Relaxed structures from a DFT study of NH2 adsorbed on Ru(0001) precovered with 2.9 CH2CHCH2 per nm²

They can include metastable forms and reference structures, such as a clean host or a free molecule. Learned potentials proposed many of the starting structures, and made any amorphous part.

A slab (C9H17NRu64), relaxed in rev-vdW-DF2 with the first 32 atoms held:
91
Lattice="10.8425 0 0 -5.4212 9.3898 0 0 0 22.5" pbc="T T F"
Ru 0 1.565 6
Ru 2.711 1.565 6
Ru 5.421 1.565 6
Ru 8.132 1.565 6
Ru -1.355 3.912 6
Ru 1.355 3.912 6
Ru 4.066 3.912 6
Ru 6.777 3.912 6
Ru -2.711 6.26 6
Ru 0 6.26 6
Ru 2.711 6.26 6
Ru 5.421 6.26 6
Ru -4.066 8.607 6
Ru -1.355 8.607 6
Ru 1.355 8.607 6
Ru 4.066 8.607 6
Ru 1.355 0.783 8.138
Ru 4.066 0.783 8.138
Ru 6.777 0.783 8.138
Ru 9.487 0.783 8.138
Ru 0 3.13 8.138
Ru 2.711 3.13 8.138
Ru 5.421 3.13 8.138
Ru 8.132 3.13 8.138
Ru -1.355 5.477 8.138
Ru 1.355 5.477 8.138
Ru 4.066 5.477 8.138
Ru 6.777 5.477 8.138
Ru -2.711 7.825 8.138
Ru 0 7.825 8.138
Ru 2.711 7.825 8.138
Ru 5.421 7.825 8.138
Ru -0.002 1.559 10.265
Ru 2.722 1.563 10.26
Ru 5.427 1.561 10.271
Ru 8.147 1.557 10.28
Ru -1.346 3.908 10.262
Ru 1.357 3.913 10.278
Ru 4.076 3.915 10.253
Ru 6.775 3.911 10.264
Ru -2.711 6.246 10.28
Ru -0.003 6.252 10.255
Ru 2.711 6.259 10.287
Ru 5.429 6.257 10.259
Ru -4.072 8.605 10.256
Ru -1.334 8.61 10.276
Ru 1.361 8.603 10.267
Ru 4.077 8.601 10.256
Ru 1.424 0.8 12.342
Ru 6.757 0.78 12.302
Ru 0.011 3.117 12.311
Ru 8.153 3.122 12.3
Ru 2.702 3.166 12.29
Ru -1.354 5.44 12.333
Ru 4.061 5.473 12.315
Ru -2.723 7.792 12.279
Ru 2.719 7.837 12.319
Ru 4.015 0.777 12.362
Ru 9.47 0.806 12.402
Ru 5.424 3.102 12.38
Ru 1.362 5.468 12.394
Ru 6.809 5.451 12.388
Ru -0.008 7.829 12.38
Ru 5.418 7.827 12.37
N 2.704 0.706 14.04
C 5.616 4.555 14.438
C 0.097 6.253 14.397
C 3.969 8.95 14.378
C 5.451 3.13 14.54
C 6.878 5.235 14.549
H -0.852 5.669 14.458
C -0.033 7.683 14.539
C 5.153 8.111 14.497
H 2.992 8.416 14.454
C 9.348 0.973 14.58
H 4.695 5.161 14.554
C 1.308 5.503 14.573
H -2.733 9.255 14.63
H 2.687 1.517 14.667
H 8.401 1.42 14.897
H 4.484 2.785 14.92
H 1.199 4.474 14.931
H 7.709 4.613 14.904
H -1.004 8.031 14.908
H -0.606 1.45 15.008
H 6.297 2.574 14.963
H 2.154 6.038 15.019
H 6.875 6.238 14.982
H 4.95 7.14 14.963
H 0.806 8.201 15.018
H -4.83 8.616 14.955

A slab (C9H17NRu64), relaxed in rev-vdW-DF2 with the first 32 atoms held:
91
Lattice="10.8425 0 0 -5.4212 9.3898 0 0 0 22.5" pbc="T T F"
Ru 0 1.565 6
Ru 2.711 1.565 6
Ru 5.421 1.565 6
Ru 8.132 1.565 6
Ru -1.355 3.912 6
Ru 1.355 3.912 6
Ru 4.066 3.912 6
Ru 6.777 3.912 6
Ru -2.711 6.26 6
Ru 0 6.26 6
Ru 2.711 6.26 6
Ru 5.421 6.26 6
Ru -4.066 8.607 6
Ru -1.355 8.607 6
Ru 1.355 8.607 6
Ru 4.066 8.607 6
Ru 1.355 0.783 8.138
Ru 4.066 0.783 8.138
Ru 6.777 0.783 8.138
Ru 9.487 0.783 8.138
Ru 0 3.13 8.138
Ru 2.711 3.13 8.138
Ru 5.421 3.13 8.138
Ru 8.132 3.13 8.138
Ru -1.355 5.477 8.138
Ru 1.355 5.477 8.138
Ru 4.066 5.477 8.138
Ru 6.777 5.477 8.138
Ru -2.711 7.825 8.138
Ru 0 7.825 8.138
Ru 2.711 7.825 8.138
Ru 5.421 7.825 8.138
Ru 0.011 1.567 10.259
Ru 2.724 1.553 10.264
Ru 5.428 1.562 10.281
Ru 8.121 1.565 10.255
Ru -1.351 3.914 10.273
Ru 1.353 3.909 10.274
Ru 4.082 3.907 10.264
Ru 6.78 3.912 10.257
Ru -2.706 6.252 10.27
Ru 0 6.253 10.259
Ru 2.716 6.262 10.272
Ru 5.43 6.257 10.274
Ru -4.079 8.614 10.276
Ru -1.351 8.604 10.259
Ru 1.359 8.604 10.284
Ru 4.074 8.588 10.253
Ru 6.77 0.732 12.345
Ru 9.528 0.795 12.34
Ru 0.037 3.146 12.324
Ru 8.145 3.118 12.321
Ru 2.685 3.167 12.291
Ru 1.371 5.46 12.308
Ru 6.771 5.479 12.324
Ru -2.752 7.784 12.299
Ru 5.446 7.83 12.313
Ru 1.427 0.79 12.38
Ru 4.021 0.785 12.361
Ru 5.416 3.115 12.372
Ru -1.351 5.448 12.395
Ru 4.057 5.506 12.39
Ru 0.001 7.799 12.369
Ru 2.702 7.864 12.355
N 2.727 0.81 14.059
C 9.336 2.074 14.184
C 2.552 9.336 14.221
H 8.39 2.67 14.344
H 7.043 0.548 14.436
C 5.331 4.768 14.36
H 6.327 5.28 14.419
C -1.364 6.875 14.399
C 9.224 0.659 14.461
C 5.344 3.331 14.518
H -2.356 7.379 14.462
C -0.186 7.695 14.518
H 2.706 1.665 14.625
H -0.638 2.592 14.624
C -1.388 5.454 14.566
C 4.196 5.623 14.556
H 2.695 0.015 14.704
H 2.451 8.367 14.735
H -2.322 5.011 14.926
H 4.411 6.651 14.871
H -0.34 8.713 14.892
H 10.026 0.161 15.013
H 4.438 2.907 14.969
H 6.256 2.909 14.954
H -0.487 5 14.993
H 3.317 5.183 15.038
H 0.676 7.188 14.972

A slab (C9H17NRu64), relaxed in rev-vdW-DF2 with the first 32 atoms held:
91
Lattice="10.8425 0 0 -5.4212 9.3898 0 0 0 22.5" pbc="T T F"
Ru 0 1.565 6
Ru 2.711 1.565 6
Ru 5.421 1.565 6
Ru 8.132 1.565 6
Ru -1.355 3.912 6
Ru 1.355 3.912 6
Ru 4.066 3.912 6
Ru 6.777 3.912 6
Ru -2.711 6.26 6
Ru 0 6.26 6
Ru 2.711 6.26 6
Ru 5.421 6.26 6
Ru -4.066 8.607 6
Ru -1.355 8.607 6
Ru 1.355 8.607 6
Ru 4.066 8.607 6
Ru 1.355 0.783 8.138
Ru 4.066 0.783 8.138
Ru 6.777 0.783 8.138
Ru 9.487 0.783 8.138
Ru 0 3.13 8.138
Ru 2.711 3.13 8.138
Ru 5.421 3.13 8.138
Ru 8.132 3.13 8.138
Ru -1.355 5.477 8.138
Ru 1.355 5.477 8.138
Ru 4.066 5.477 8.138
Ru 6.777 5.477 8.138
Ru -2.711 7.825 8.138
Ru 0 7.825 8.138
Ru 2.711 7.825 8.138
Ru 5.421 7.825 8.138
Ru 0.003 6.239 10.244
Ru 5.43 1.546 10.275
Ru -0.004 1.558 10.271
Ru 2.716 1.559 10.268
Ru 8.141 1.565 10.275
Ru -1.354 3.907 10.257
Ru 1.351 3.903 10.271
Ru 4.08 3.902 10.255
Ru 6.77 3.908 10.268
Ru -2.709 6.245 10.276
Ru 2.717 6.257 10.277
Ru 5.43 6.255 10.265
Ru -4.069 8.6 10.27
Ru -1.353 8.615 10.269
Ru 1.369 8.613 10.265
Ru 4.069 8.604 10.284
Ru 6.751 0.808 12.314
Ru 5.423 3.088 12.33
Ru 8.124 3.124 12.322
Ru 2.707 3.163 12.283
Ru -1.375 5.478 12.328
Ru 1.374 5.479 12.33
Ru -2.718 7.776 12.315
Ru 2.713 7.813 12.336
Ru 5.429 7.84 12.314
Ru 1.414 0.767 12.368
Ru 4.017 0.812 12.382
Ru 9.477 0.755 12.39
Ru 0.019 3.133 12.38
Ru 4.065 5.479 12.373
Ru 6.775 5.471 12.381
Ru 0.01 7.847 12.367
N 2.706 0.831 14.064
C -1.259 6.976 14.174
C 1.247 6.994 14.177
C 9.465 2.251 14.354
H 8.509 2.834 14.408
C 5.405 4.726 14.395
H -1.251 5.862 14.366
H 1.257 5.88 14.373
C 9.321 0.835 14.55
C -0.16 3.011 14.533
H 5.432 3.611 14.46
C 4.121 5.35 14.536
C 6.66 5.407 14.544
C -0.011 7.655 14.479
H 2.698 1.688 14.627
H -2.168 7.396 14.641
H 2.148 7.453 14.625
H 2.705 0.038 14.712
H 8.33 0.493 14.871
H 3.302 4.705 14.876
H 7.495 4.813 14.93
H 10.154 0.313 15.034
H 0.664 2.459 15.001
H -0.29 4.012 14.956
H 4.123 6.343 15.002
H 6.601 6.412 14.981
H -0.019 8.582 15.057

A slab (C9H17NRu64), relaxed in rev-vdW-DF2 with the first 32 atoms held:
91
Lattice="10.8425 0 0 -5.4212 9.3898 0 0 0 22.5" pbc="T T F"
Ru 0 1.565 6
Ru 2.711 1.565 6
Ru 5.421 1.565 6
Ru 8.132 1.565 6
Ru -1.355 3.912 6
Ru 1.355 3.912 6
Ru 4.066 3.912 6
Ru 6.777 3.912 6
Ru -2.711 6.26 6
Ru 0 6.26 6
Ru 2.711 6.26 6
Ru 5.421 6.26 6
Ru -4.066 8.607 6
Ru -1.355 8.607 6
Ru 1.355 8.607 6
Ru 4.066 8.607 6
Ru 1.355 0.783 8.138
Ru 4.066 0.783 8.138
Ru 6.777 0.783 8.138
Ru 9.487 0.783 8.138
Ru 0 3.13 8.138
Ru 2.711 3.13 8.138
Ru 5.421 3.13 8.138
Ru 8.132 3.13 8.138
Ru -1.355 5.477 8.138
Ru 1.355 5.477 8.138
Ru 4.066 5.477 8.138
Ru 6.777 5.477 8.138
Ru -2.711 7.825 8.138
Ru 0 7.825 8.138
Ru 2.711 7.825 8.138
Ru 5.421 7.825 8.138
Ru 5.439 6.253 10.243
Ru 4.075 8.622 10.241
Ru -0.001 1.557 10.28
Ru 2.715 1.565 10.27
Ru 5.438 1.564 10.268
Ru 8.141 1.57 10.277
Ru -1.338 3.909 10.273
Ru 1.356 3.906 10.256
Ru 4.083 3.904 10.271
Ru 6.795 3.911 10.26
Ru -2.702 6.246 10.273
Ru 0.006 6.256 10.267
Ru 2.714 6.256 10.281
Ru -4.073 8.61 10.269
Ru -1.339 8.605 10.263
Ru 1.363 8.611 10.279
Ru 4.009 0.766 12.347
Ru 9.51 0.802 12.342
Ru 0.008 3.104 12.333
Ru 8.147 3.124 12.315
Ru 2.713 3.172 12.288
Ru 4.083 5.463 12.327
Ru 6.782 5.475 12.324
Ru -2.684 7.796 12.274
Ru 0 7.835 12.307
Ru 2.71 7.844 12.325
Ru 1.422 0.806 12.368
Ru 6.757 0.759 12.388
Ru 5.409 3.13 12.383
Ru -1.364 5.483 12.39
Ru 1.371 5.494 12.372
Ru 5.433 7.822 12.429
N 2.724 0.701 14.049
C 4.12 8.534 14.149
C 5.364 6.383 14.181
H 3.144 7.991 14.345
C 6.591 2.198 14.434
C -0.054 4.793 14.406
H 4.412 5.805 14.377
H 9.49 0.182 14.544
C 5.418 3.023 14.542
H -0.046 3.68 14.479
C 1.222 5.452 14.533
C 5.315 7.794 14.518
C 6.599 0.767 14.551
H 7.572 2.703 14.554
C -1.329 5.431 14.565
H 6.238 5.834 14.583
H -2.688 9.248 14.635
H 2.71 1.515 14.672
H 5.665 0.316 14.908
H -2.151 4.804 14.926
H 2.044 4.836 14.915
H 7.488 0.326 15.003
H 4.534 2.52 14.951
H 5.578 4.009 14.983
H -1.319 6.436 15.003
H 1.191 6.457 14.972
H -4.745 8.262 15.121
